Ti6Ru3Os3AsP5 (P31m) was studied in DFT (r2SCAN), where its E_f equals -0.94 eV/atom.
Cu2ZnTiTe4 (I-42m) was studied in HSE06+D3, where its ε∞ equals 10.57, its lowest optical phonon frequency at Γ equals 44 cm-1 and its max. Gamma-point phonon frequency (incl. LO/TO splitting) equals 304 cm-1.
Within DFT (r2SCAN), Si13As9 (P2/m) is found to have a volumetric mass density of 3.08 g/cm3, an energy relative to the most stable decomposition products of 29 meV/atom and a crystal binding energy relative to isolated atoms of 4.01 eV/atom.
LiCr(TeO3)2 (P3) was studied in r2SCAN+U, where its piezoelectric coefficient e33 along the direction of its maximum equals 1.32 C m⁻², its maximum longitudinal piezoelectric coefficient d33 equals 46.4 pC/N, its maximum shear piezoelectric coefficient equals 102.8 pC/N, its hydrostatic piezoelectric strain constant equals 20.0 pC/N, its lowest principal piezoelectric d coefficient (E ∥ polar axis) equals 4.2 pC/N and its largest transverse piezoelectric stress coefficient e31,f of a film clamped in plane equals 1.31 C m⁻².